First-principles data

With PBEsol, we obtain for cobalt (Fm-3m) (under [110] uniaxial tensile stress) (remark: not checked against measurements; approximate; only a few wavevectors were tested) a true stress at the onset of the first instability (soft phonon mode) of 11.9 GPa and a relative elongation ΔL/L_0 at the first loss of stability of 5.5 %.